Calculated properties

We ran HISS on a neutral vacant aluminum site in Zr3Ir2RhAl3 in P31m (periodic cell with 27 atoms) and found that its near-Fermi-level density of states (DOS, window half-width ≈ 0.4 eV) is 0.418 states/eV per atom.
When AlB2-type YB2 in P6/mmm is calculated with LDA, the near-Fermi-level density of states (DOS, window half-width ≈ 0.4 eV) is 0.359 states/eV per atom.
When a tin-on-iridium substitution in A15 Cr3Ir (12.5% Sn-doped) is calculated with HSE06, the near-Fermi-level density of states (DOS, window half-width ≈ 0.4 eV) is 0.754 states/eV per atom.
When Sr6RhPt in P-31c is calculated with optB88-vdW, the near-Fermi-level density of states (DOS, window half-width ≈ 0.4 eV) is 0.552 states/eV per atom.
We ran BEEF-vdW on a neutral vacant oxygen site (site 1 of 3) in RhPO5 in C2/c (periodic cell with 28 atoms) and found that its near-Fermi-level density of states (DOS, window half-width ≈ 0.4 eV) is 0.469 states/eV per atom, its DOS spin polarization near EF is -16.96 %, its total magnetization of the cell is 3.501 Bohr magnetons and its largest local spin magnetic moment μ_spin is 0.702 Bohr magnetons.
When a neutral Si vacancy (site 1 of 8) in TiV2WSi8 in P2 (36-atom cell) is calculated with r²SCAN+SOC, the near-Fermi-level density of states (DOS, window half-width ≈ 0.4 eV) is 0.403 states/eV per atom.
We ran PBEsol on Ta substituting for Nb (site 1 of 2) in Nb2WMo4 in R3m (1 in 8) and found that its near-Fermi-level density of states (DOS, window half-width ≈ 0.4 eV) is 0.508 states/eV per atom.
When a tin-on-antimony substitution in CoNi2Sb in P4/mmm (25% Sn-doped) is calculated with HSE06, the near-Fermi-level density of states (DOS, window half-width ≈ 0.4 eV) is 0.522 states/eV per atom.
When a neutral vacant palladium site in Y2PdGa in P21/m (periodic cell with 32 atoms) is calculated with HSE06, the near-Fermi-level density of states (DOS, window half-width ≈ 0.4 eV) is 0.531 states/eV per atom.
We ran PBEsol on a neutral Si vacancy (site 2 of 5) in Ge4Si5C3 in P3m1 (48-atom cell) and found that its near-Fermi-level density of states (DOS, window half-width ≈ 0.4 eV) is 0.247 states/eV per atom.
We ran HSE12s on Mg substituting for Ag in a sheet of Ag2TcBr6 (1 in 8) and found that its near-Fermi-level density of states (DOS, window half-width ≈ 0.4 eV) is 0.391 states/eV per atom.
We ran optB88-vdW on an iron-on-platinum substitution in Zr3Pt2AuAl3 in P31m (site fraction 1/6) and found that its near-Fermi-level density of states (DOS, window half-width ≈ 0.4 eV) is 0.500 states/eV per atom.
We ran PBEsol on Co3Cu4 in R-3m and found that its near-Fermi-level density of states (DOS, window half-width ≈ 0.4 eV) is 0.909 states/eV per atom, its DOS spin polarization near EF is -59.40 %, its Hill-averaged shear modulus GH is 79.67 GPa, its E_VRH is 210.1 GPa, its elastic modulus C11 is 343.0 GPa and its elastic modulus C12 is 151.6 GPa.
When Au substituting for Cu in Ir4CuAl5 in P4/mmm (1 in 4) is calculated with r²SCAN+rVV10, the near-Fermi-level density of states (DOS, window half-width ≈ 0.4 eV) is 0.220 states/eV per atom.
We ran PBEsol on a silver-on-platinum substitution in BaPtSnGe2 in I4mm (site fraction 1/5) and found that its near-Fermi-level density of states (DOS, window half-width ≈ 0.4 eV) is 0.349 states/eV per atom.
We ran r²SCAN+SOC on Te substituting for S (site 1 of 2) in Sc4SiS3 in I4/mmm (1 in 12) and found that its near-Fermi-level density of states (DOS, window half-width ≈ 0.4 eV) is 0.375 states/eV per atom.
We ran optB86b-vdW on a neutral palladium-on-indium antisite defect (8-fold site) in MgPd4In3 in I4/mmm (periodic cell with 32 atoms) and found that its near-Fermi-level density of states (DOS, window half-width ≈ 0.4 eV) is 0.375 states/eV per atom.
When LuSi (lutetium monosilicide) in P21/m is calculated with HSE06, the near-Fermi-level density of states (DOS, window half-width ≈ 0.4 eV) is 0.371 states/eV per atom, the Hill-averaged shear modulus GH is 74.72 GPa, the E_VRH is 179.5 GPa, the VRH Poisson's ratio is 0.201, the polycrystalline longitudinal sound velocity is 4.881 km s⁻¹ and the transverse acoustic velocity vT in polycrystalline form is 2.985 km s⁻¹.
When gamma-TiAl in P4/mmm is calculated with SCAN+rVV10, the near-Fermi-level density of states (DOS, window half-width ≈ 0.4 eV) is 0.813 states/eV per atom.
We ran MS1 on a neutral tin-on-selenium antisite defect (site 1 of 8) in Sn2Pt3S2Se8 in P3m1 (periodic cell with 45 atoms) and found that its near-Fermi-level density of states (DOS, window half-width ≈ 0.4 eV) is 0.172 states/eV per atom.
When MnCoNiSe3 in P21/m is calculated with r²SCAN+rVV10 (remark: doubtful), the near-Fermi-level density of states (DOS, window half-width ≈ 0.4 eV) is 0.553 states/eV per atom, the DOS spin polarization near EF is 30.64 % and the largest local spin magnetic moment μ_spin is 3.811 Bohr magnetons.
When a neutral Ga vacancy in Sr2AgGa in P21/m (32-atom cell) is calculated with HSE06, the near-Fermi-level density of states (DOS, window half-width ≈ 0.4 eV) is 0.563 states/eV per atom.
When WPd4 in I4/m is calculated with PBEsol, the near-Fermi-level density of states (DOS, window half-width ≈ 0.4 eV) is 0.690 states/eV per atom.
When a boron-on-nitrogen substitution (site 1 of 2) in YHf2N3 in C2/m (site fraction 1/15) is calculated with r²SCAN, the near-Fermi-level density of states (DOS, window half-width ≈ 0.4 eV) is 0.213 states/eV per atom.
We ran PBEsol on a neutral vacant carbon site (next to 6 Nb) in TaNb3C4 in Pm-3m (periodic cell with 32 atoms) and found that its near-Fermi-level density of states (DOS, window half-width ≈ 0.4 eV) is 0.362 states/eV per atom.
When PtTiAl3 in P3m1 is calculated with r²SCAN, the near-Fermi-level density of states (DOS, window half-width ≈ 0.4 eV) is 0.602 states/eV per atom.
We ran AM05 on Ag substituting for Ir in IrGa4Al in I4/mcm (25% Ag) (remark: doubtful: the k-mesh, or the interpolation on it, may be too coarse) and found that its near-Fermi-level density of states (DOS, window half-width ≈ 0.4 eV) is 0.330 states/eV per atom.
When an iridium-on-cobalt substitution in HfFeCoGa in F-43m (site fraction 1/8) is calculated with r²SCAN, the near-Fermi-level density of states (DOS, window half-width ≈ 0.4 eV) is 0.279 states/eV per atom.
We ran r²SCAN on FeCo3Ga4 in P4/mmm (remark: doubtful) and found that its near-Fermi-level density of states (DOS, window half-width ≈ 0.4 eV) is 0.479 states/eV per atom, its DOS spin polarization near EF is -15.31 % and its largest local spin magnetic moment μ_spin is 2.666 Bohr magnetons.
We ran HSE06 on La2RhNiB2N2 in P-4m2 and found that its near-Fermi-level density of states (DOS, window half-width ≈ 0.4 eV) is 0.225 states/eV per atom.
We ran r²SCAN on La2Ni3MnSi4 in P-4m2 and found that its near-Fermi-level density of states (DOS, window half-width ≈ 0.4 eV) is 0.508 states/eV per atom, its DOS spin polarization near EF is 10.93 % and its largest local spin magnetic moment μ_spin is 3.476 Bohr magnetons.
We ran rev-vdW-DF2 on Pt9Zn2Sn in P4/mmm and found that its near-Fermi-level density of states (DOS, window half-width ≈ 0.4 eV) is 0.718 states/eV per atom.